Simulation summary

MS2 run on tetragonal rutile vanadium dioxide, P21/c starting geometry (remark: doubtful: it includes the strain energy of another functional's geometry) finished: energy per atom referenced to the I4/mmm structure = -35.06 meV atom⁻¹
GGA-PBE run on monoclinic niobia (Nb₂O₅) [No. 10] finished: energy per atom referenced to the I4/mmm structure = -81.54 meV atom⁻¹